DFT results

1. NbCo2Zn (Fm-3m, No. 225), biaxially strained by -1.2% in the (001) plane: r²SCAN+SOC net spin moment 0.3 μB per atom
2. TiV2S4Se2 (P-3m1, No. 164), at the lattice parameters of TiSn2S4Se2: HISS net spin moment 0.3 μB per atom
3. TiTe2 (I4/mmm): hybrid DFT (HSE06) net spin moment 0.4 μB per atom
4. VF4 (P21/c, No. 14): r²SCAN+rVV10 net spin moment 0.2 μB per atom